Calculated properties

When a Se dopant on a Te site (Se_Te) (next to 3 Ca, 1 La and 2 Y) in Ca4LaY3Te8 in R-3m, No. 166 (1 in 16) is calculated with r2SCAN, the density of states within about 0.4 eV of the Fermi energy is 0.433 states/eV per atom.

We ran revM06 on a neutral Se-on-Te antisite defect (Se_Te) (site 2 of 2) in Sn4SeTe3 in Cmmm, No. 65 (32-atom cell) (remark: doubtful) and found that its calculated maximum gap around the Fermi energy is 1.176 eV and its calculated energy of the lowest unoccupied state relative to the highest occupied state is 1.176 eV.

When a neutral missing Se atom (V_Se) (site 4 of 4) in Hf3PtSe8 in P-3m1, No. 164 (36-atom cell, from the pure elements) is calculated with HSE06+D3(BJ) (remark: doubtful: it includes the strain energy of another functional's geometry), the formation energy E_f is 4.4 eV.

We ran r2SCAN+rVV10 on Pd2NiAu in R-3m, No. 166 and found that its net magnetic moment μ is 0.4 μB per atom.